ZnCd2Se3 (space group P3m1), -3% uniaxial strain along [0001] | PBEsol+U | average volume per atom 25.8 Å^3/atom
monoclinic cesium thallium indium iodide (CsTlIn₂I₄) (space group No. 10), uniaxial ε_[010] = +1%, ε⊥ = 0 | PBEsol (remark: without LO-TO splitting) | top zone-centre optical mode 82 cm^-1